Simulation summary

| compound | space group | case | theory | remark | result | measured |
|---|---|---|---|---|---|---|
| NaAgMnTe2 | Cm | - | r²SCAN | - | hole effective mass m_h* harmonically averaged over directions 0.362 mₑ; largest local spin magnetic moment μ_spin 4.352 μ_B | - |
| TlCaSbCl6 | P312 | - | LDA | doubtful: it relaxed to a cell whose proportions differ from the given one's by over 8% | hole effective mass m_h* harmonically averaged over directions 1.463 mₑ | - |
| magnesium sulfide | P3m1 | - | WC | - | hole effective mass m_h* harmonically averaged over directions 0.835 mₑ | - |
| sulfur trioxide | P2_1/c | - | mBEEF | - | hole effective mass m_h* harmonically averaged over directions 3.693 mₑ; 50th-percentile optical transition energy 11.54 eV | - |
| MgSbF5 | Immm | - | v2-sregTM | doubtful | hole effective mass m_h* harmonically averaged over directions 1.948 mₑ | - |
| MgGaAlS3Se | Cc | - | SOGGA | - | hole effective mass m_h* harmonically averaged over directions 0.883 mₑ; energy relative to the ordered P1 structure 39.94 meV atom⁻¹ | - |
| Na2GaI3 | C2/c | - | PBEsol | - | hole effective mass m_h* harmonically averaged over directions 0.576 mₑ; energy relative to the ordered Immm structure -0.294 meV atom⁻¹ | - |
| CaPbTeO6 | P312 | at the lattice parameters of SrPbTeO6 | r²SCAN | - | hole effective mass m_h* harmonically averaged over directions 4.822 mₑ; Hill-averaged shear modulus G_H 34.79 GPa; Hill-averaged Young's modulus 88.79 GPa; C11 173.2 GPa; C12 85.60 GPa | - |
| BaHfSb2O8 | C2/m | +1.5% isotropic strain within the (001) plane | LMBJ | doubtful | hole effective mass m_h* harmonically averaged over directions 7.369 mₑ | - |
| lutetium oxyfluoride | R-3m | at the lattice parameters of TbOF | PBEsol | doubtful | hole effective mass m_h* harmonically averaged over directions 3.841 mₑ | - |
| In2O3 | C2/m | at 8 GPa | r²SCAN | - | hole effective mass m_h* harmonically averaged over directions 1.204 mₑ | - |
| hexagonal cadmium sulfide | - | - | r²SCAN | - | hole effective mass m_h* harmonically averaged over directions 0.423 mₑ | hole mass = 0.8 m_e (300 K) |
| Ba2PbS3 | P-3m1 | - | MN15-L | doubtful | hole effective mass m_h* harmonically averaged over directions 1.118 mₑ | - |
| K2TiBr4I2 | C2/m | - | PBEsol | - | hole effective mass m_h* harmonically averaged over directions 1.017 mₑ; 50th-percentile optical transition energy 3.559 eV | - |
| Ba2SnOS3 | Immm | - | r²SCAN | doubtful | hole effective mass m_h* harmonically averaged over directions 0.751 mₑ | - |
| Sr4Sb2Se | I4/mmm | - | r²SCAN | - | hole effective mass m_h* harmonically averaged over directions 0.345 mₑ | - |
| ScZrTaO6 | P4_2nm | - | mBEEF | - | hole effective mass m_h* harmonically averaged over directions 2.144 mₑ | - |
| C24H22N2O4 | P-1 | - | r2SCAN+D3(BJ) | - | hole effective mass m_h* harmonically averaged over directions 3.060 mₑ | - |
| Ag2ZnSiO4 | Pc | -0.8% isotropic strain within the (001) plane | r²SCAN | doubtful | hole effective mass m_h* harmonically averaged over directions 2.766 mₑ | - |
| RbBe4P3 | R-3m | - | r²SCAN | - | hole effective mass m_h* harmonically averaged over directions 0.418 mₑ | - |
| CsHgGaF6 | P312 | - | LDA | doubtful | hole effective mass m_h* harmonically averaged over directions 8.125 mₑ | - |
| La2CCl2 | P-3m1 | - | LDA | - | hole effective mass m_h* harmonically averaged over directions 1.989 mₑ | - |
| Rb2LaBiS4 | P2/m | at 1 GPa | TASK | - | hole effective mass m_h* harmonically averaged over directions 0.777 mₑ | - |
| beta-gallium(III) selenide | Cc | shear strain of +5.4% between the [100] and [010] directions | PBEsol | - | hole effective mass m_h* harmonically averaged over directions 0.279 mₑ; strain energy per atom 5.474 meV atom⁻¹; shear stress 1.327 GPa | - |
| LiSr2AgO4 | P4/mmm | - | PBEsol | doubtful | hole effective mass m_h* harmonically averaged over directions 1.600 mₑ | - |
| K2NaLaF6 | I4/m | - | HSE06 | doubtful | hole effective mass m_h* harmonically averaged over directions 4.238 mₑ | - |
| C30H36Br2N2O4 | P-1 | at 1.5 GPa | optB88-vdW | doubtful | hole effective mass m_h* harmonically averaged over directions 2.312 mₑ | - |
| In2B3N5 | I-4m2 | at 8 GPa | PBEsol | doubtful | hole effective mass m_h* harmonically averaged over directions 0.429 mₑ | - |
| cobalt phosphosulfide | P2_1/c | - | PBEsol | doubtful: the gap is so narrow that the bands may be inverted | hole effective mass m_h* harmonically averaged over directions 0.336 mₑ | - |
| C8H20AuF6N4P | C2/m | - | HSE06+D3 | doubtful | hole effective mass m_h* harmonically averaged over directions 4.004 mₑ | - |
| CuAl2PS2 | I-4m2 | - | r²SCAN | - | hole effective mass m_h* harmonically averaged over directions 0.739 mₑ | - |
| C4H10F4GeS2 | P21/c | - | HSE06+D3(BJ) | doubtful | hole effective mass m_h* harmonically averaged over directions 8.290 mₑ | - |